Within r²SCAN+rVV10, one N2 molecule in amorphous SiO₂ structure of typical density obtained via bond-switching moves (most favorable site in one cell, center to nearest glass atom 3.06 Å before insertion, shortest contact after insertion 2.94 Å for N–O, no thermal motion) (remark: the glass is a bond-switching model) is found to have a highest harmonic frequency of the guest (host atoms fixed) of 2490 1/cm, a rigid-host harmonic frequency ω of guest mode 2 (in descending order of frequency) of 150 1/cm, a 3rd largest harmonic wavenumber of the guest species with the host immobilized of 120 1/cm, a 4th highest guest harmonic frequency in the frozen-host approximation of 100 1/cm, a 5th highest guest harmonic frequency in the frozen-host approximation of 90 1/cm and a 6th highest guest harmonic frequency in the frozen-host approximation of 40 1/cm.